PbTa2O6 (C2/m) was studied in DFT (PBEsol), where its electron band mass equals 0.95 mₑ.
TiNiGe (No. 129) was studied in DFT (PBEsol) (remark: doubtful), where its bulk resistivity at room temperature equals 41.5 micro-ohm cm.